saddle point for the gas-phase ZrF4 + SiH2Cl2 → ZrHF3 + SiHCl2F ligand-exchange reaction, step 2 of 2 along the singlet reaction coordinate by ωB97X-D3(BJ) → Zr-F bond length (bond that breaks during the reaction) 2.42 angstrom, Mayer bond order for the zirconium–fluorine bond that undergoes cleavage in the reaction 0.15, Si-H bond length (bond that breaks during the reaction) 2.35 angstrom, Mayer bond order for the silicon–hydrogen bond that undergoes cleavage in the reaction 0.11, Zr–H separation for the bond created by the reaction 1.88 angstrom, Mayer bond order of the Zr–H bond formed in the reaction 0.83